First-principles data

hybrid DFT (HSE06) predicts that HfO8Si2Ti [I-4m2, No. 119] has a theoretical band gap of 4.24 eV.
hybrid DFT (HSE06) gives CrCdInF6 [P312] a theoretical band gap of 4.27 eV.
hybrid DFT (HSE06) predicts that RhSnV [F-43m, No. 216] has a theoretical band gap of 1.30 eV.
HSE06+D3 predicts that Hf2S3Se [Pm, No. 6] ((100) in-plane biaxial strain of -2.25%, no out-of-plane cell relaxation) has a theoretical band gap of 1.17 eV.
hybrid DFT (HSE06) predicts that Ag2WS4 (silver tungsten sulfide) [I-42m, No. 121] (uniaxial strain ε = +3% along [100]) has a theoretical band gap of 1.97 eV.
r2SCAN+SOC gives Cu5TeY [P4/mmm, No. 123] (in the YPd5Te lattice) a theoretical band gap of 0.00 eV.
hybrid DFT (HSE06) predicts that Zn2NH [R-3m] (remark: doubtful) has a theoretical band gap of 0.37 eV.
HSE06+D3(BJ) gives HfSnS4 [P2/m] a theoretical band gap of 0.68 eV.